a-InGaZnO4, substitutional tungsten on the gallium site by HSE06 (remark: this method failed its lab check; a learned potential made the glass; often metastable) => site-to-site spread (1σ) of the (+3/+1) transition level above the valence band maximum 0.25 eV